DFT results

clean W(110) surface, reaction Hf(MeCp)2Me(OMe) → C14H19HfO* + H* (by C-H scission; Hf(MeCp)2Me(OMe) = methoxo(methyl)bis(methylcyclopentadienyl)hafnium) at a full inhibitor layer of ethanol (bound by EtOH → C2H5O* + ½ H2; 6.7 per nm²), less one molecule per cell,, 1.48 nm² periodic slab model | rev-vdW-DF2//r2SCAN+rVV10 (remark: not checked against measurements; the reference layer relaxed to a lower form) | transition-state level, with the zero of energy at the separated reactants 1.69 eV | energy barrier with respect to the adsorbed state 2.27 eV | ETS(inhibited) − ETS(uninhibited), each at its best site 4.09 eV